Simulation summary

scandium manganese silicide ScMnSi (P4/nmm, tetragonal), (100)-oriented surface, thickness t = 3.7 Å by SevenNet-l3i5 (machine-learned potential) -> surface energy γ 1.9 J m⁻²
Y$_{2}$AsSb, (11-20)-oriented film, thickness ≈ 8 Å, indices referred to the ordered cell, Lu substituted for the outermost Y by LDA -> computed E$_{g}$ 0.0 eV
Ti-Nb-Co compound TiNb$_{5}$Co$_{6}$ (Immm, orthorhombic) by BEEF-vdW (remark: doubtful: it includes the strain energy of another functional's geometry) -> formation energy -0.2 eV atom⁻¹
Ta-Nb-Co-Al compound TaNbCo$_{3}$Al$_{3}$ (P4mm, tetragonal) by r2SCAN+rVV10 -> average DOS within approximately ±0.4 eV of the Fermi level 0.610 states/eV per atom, spin polarization near E$_{F}$ -8.78 %, largest on-site spin moment 1.397 Bohr magnetons